Computed values

Task: estimate the AM05 result for Al2 B2 Bi1 In1 Sb4 in Imm2.
Answer: theoretical electronic band gap 0.00 eV

Task: estimate the OFR2 result for Cr1 N4 Nb1 Zr2 in I$\bar{4}$m2 (spins alternating (001) planes).
Answer: net magnetic moment μ 0.00 μB/atom

Task: estimate the MN12-SX result for Pb4 S1 Se2 Te1 in Fmmm.
Answer: threshold energy for strong absorption (10 per micrometer) 2.037 eV, reflectance R at λ = 589 nm 46.88 %, refractive index at 589 nm 5.274, refractive index at 193 nm 0.746 and imaginary refractive index (193 nm) 1.678

Task: estimate the r²SCAN result for Al2 Ga1 In3 P6 in C222.
Answer: formation energy per atom -0.50 eV/atom